DFT results

Within SCAN+rVV10, hexagonal TiIrGe (space group P63/mmc) (remark: doubtful) is found to have a DOS near EF (about ±0.2 eV) of 0.547 states/eV per atom. tetragonal CaGaSiN (space group P4/nmm) was studied in HISS+SOC, where its DOS near EF (about ±0.2 eV) equals 0.042 states/eV per atom. Within LDA, B11 TiAu (space group P4/nmm) (uniaxial strain ε = +2.4% along [001]) is found to have a DOS near EF (about ±0.2 eV) of 0.508 states/eV per atom, a mean Fermi velocity ⟨vF⟩ of 4.420 10⁵ m/s, an energy relative to the unstrained structure of 3.633 meV per atom and a uniaxial stress σ (positive in tension) of 2.897 GPa. Within LDA, orthorhombic ScW2B4 (space group Immm) is found to have a DOS near EF (about ±0.2 eV) of 0.207 states/eV per atom.